- Na2InGaS4 [I-4]: DFT-r2SCAN ΔEf -1.1 eV/atom